formula; symmetry; case; method; remark; result
Cu4CaSi3; P4/mmm; lead dopant on a silicon site (5-fold site), sublattice concentration 1/12; DFT (r2SCAN); doubtful; substitution energy 0.81 eV
FeTiSi; Pnma; (010) surface, t_film = 3.9 Å; DFT (r2SCAN); -; work function 4.40 eV
CoSi; R-3m; -; DFT (LDA); -; "density of states within about 0.4 eV of the Fermi level 0.815 states/eV per atom; spin polarisation near the Fermi level -15.35 %; largest spin moment on one atom 0.302 μB"
CuRu4Zr5; P4/mmm; (110) surface, t_film = 4.6 Å; hybrid DFT (HSE06); -; calculated band gap 0.00 eV
IrTaSi; Pnma; molybdenum dopant on a tantalum site, sublattice concentration 1/8; DFT (PBEsol); -; substitution energy 0.90 eV
Pd12Zr3Mg; P4/mmm; -; DFT (r2SCAN); -; "lattice constant a 3.990 Å; lattice constant c 15.89 Å"
Au2Cs3Br; P4/mmm; (110) surface, t_film = 11.9 Å; DFT (LDA); -; ionization energy 4.33 eV
CrGa2S4; P-3m1; sheet, 1 layer; r2SCAN+rVV10; -; calculated band gap 0.00 eV
Sn2InMg7; I4/mmm; (100) surface, t_film = 7.2 Å; PET-OMat-S (machine-learned potential); -; surface energy 0.54 J/m2
Nb4TaSi3; C2/c; -; DFT (r2SCAN); -; "lattice constant a 11.24 Å; lattice constant b 10.02 Å; lattice constant c 5.093 Å"
VZr6Te2; P-62m; bromine dopant on a tellurium site, 16.7% Br doping; HSE12; -; density of states within about 0.4 eV of the Fermi level 0.521 states/eV per atom
BiSc4Te2Se; P2/m; chlorine dopant on a selenium site, sublattice concentration 1/4; DFT (r2SCAN); -; substitution energy 1.22 eV
alpha-cristobalite germanium dioxide; -; beryllium dopant on a germanium site, sublattice concentration 1/8; DFT (PBEsol); -; "net spin moment of the cell 2 μB; largest spin moment on one atom 0.438 μB"
Te3SeO8; Pm; -; MACE-MPA-0+D3(BJ) (machine-learned potential); doubtful: it relaxed to a cell whose proportions differ from the given one's by over 8%; "highest zone-centre vibration of the computed cell 802.1 cm⁻¹; energy of mixing from SeO2 and TeO2 in the Pmc21 structure 5.117 meV/atom"
K2MoO3S; C2/m; neutral S vacancy, 28-atom cell, from the pure elements; DFT (r2SCAN); -; defect formation energy 3.33 eV
romarchite (tin monoxide); -; iron dopant on a tin site, sublattice concentration 1/16; mBEEF; -; "density of states within about 0.4 eV of the Fermi level 0.027 states/eV per atom; spin polarisation near the Fermi level -9.51 %; net spin moment of the cell 4 μB; largest spin moment on one atom 3.612 μB"